When RbKHg2As2 [No. 164] is calculated with r2SCAN+rVV10, the Vzz at the Hg nucleus is 49.2 ×10²¹ V/m², the asymmetry parameter η of the Hg EFG tensor is 0.00, the Hg quadrupolar coupling constant CQ (absolute value) is 460 MHz and the frequency of the uppermost Hg NQR line is 230 MHz. When Sr3Pd6PtB2 [No. 166] is calculated with r²SCAN, the Vzz at the Pt nucleus is -30.1 ×10²¹ V/m² and the asymmetry parameter η of the Pt EFG tensor is 0.00.